Computed values

We ran DD-PBE0 on HSE06 geometries on the Sc_Al–Ti_Al pair in wurtzite AlN (No. 186) (charge 0, spin 1/2, about Cs symmetry, nucleus: Al with 4 N at 1.88 to 1.91 Å, 3.02 Å from the atom with the most spin) (remark: the isotropic part lacks core polarization) and found that its ²⁷Al isotropic hyperfine coupling constant is 25.7 MHz and its ²⁷Al dipolar hyperfine coupling b (A∥ = a_iso + 2b) is 1.12 MHz.
We ran r²SCAN on HSE06 geometries on the Ga_Al–H_i pair in theta-Al2O3 (No. 12) (charge 0, spin 1/2, on the Al site with 4 O at a mean 1.77 Å, about C1 symmetry, nucleus: Al with 6 O at 1.82 to 2.02 Å, 4.32 Å from the atom with the most spin) (remark: this charge is never the stable one; the isotropic part lacks core polarization) and found that its ²⁷Al isotropic hyperfine coupling constant is 19.3 MHz and its ²⁷Al dipolar hyperfine coupling b (A∥ = a_iso + 2b) is 1.48 MHz.